DFT (PBE) gives the (110) face of germanium diselenide [I-42d] (film thickness 8.5 Å) an ionization potential of 6.11 eV.

DFT (PBE) gives an In_Pb center in clausthalite (lead selenide) (1 of 16 replaced) (remark: doubtful) a substitution energy of 0.56 eV.

RPBE predicts that the (110) face of chalcopyrite copper aluminum diselenide (film thickness 6.0 Å) has a calculated direct band gap of 0.926 eV. In experiments on bulk CuAlSe2 (chalcopyrite, I-42d), the band gap is 2.67 eV (298 K).

DFT (PBE) predicts that the (11-20) face of Au2InSnSb2 [R3m] (film thickness 9.7 Å) has a γ_surf of 0.37 J/m².

PET-MAD-S 1.6 (machine-learned potential) predicts that Ta2Nb4N3 [C2/m] has a ΔEf of -1.06 eV atom⁻¹.

DFT (PBE) gives a neutral N vacancy (next to 3 Ge) in Ge3Si3N8 [R3] (28-atom cell) a mean outward relaxation of the nearest neighbours around the defect of -0.129 Å and a maximum host-atom displacement of 0.130 Å.

CHGNet 0.3.0 (machine-learned potential) predicts that the (0001) face of rhombohedral antimony [R-3m] (film thickness 7.4 Å) has a γ_surf of 0.17 J/m².

DFT (r2SCAN) gives the (010) face of W2Mo [Cmmm] (film thickness 4.8 Å) a near-Fermi-level density of states (DOS, window half-width ≈ 0.2 eV) of 1.848 states/eV per atom.